Calculated properties

With r2SCAN, we obtain for the K<sub>3</sub>LaBr<sub>6</sub> (11-20) surface in R-3, rhombohedral (d<sub>slab</sub> = 16.5 Å) a γ<sub>surf</sub> of 0.22 J m-2.
With PBEsol, we obtain for LaScTiIr2 in I-4m2 a DOS near E<sub>F</sub> (about ±0.4 eV) of 0.891 states/eV per atom.